formula & system & method & remark & net Mo GPC at 400 °C [atoms/nm²] & net Si GPC at 400 °C [atoms/nm²] \\
\hline
thermal ALD of MoSi$_2$ on Si-terminated hexagonal MoSi$_2$(10-11) from MoF$_6$, then SiHCl$_3$, then H$_2$ & doses: 10 Pa for 2 s then 100 Pa for 10 s then 100 Pa for 10 s, with 5 s purges & a mean-field microkinetic model on RPBE//rev-vdW-DF2 (worse than guessing on published processes) & this model missed its lab check; saturation is unsure, as dense layers rebuild the surface; no growth of MoSi2; that may be false, as this functional puts deposition too far uphill & 0.052 & 0.00 \\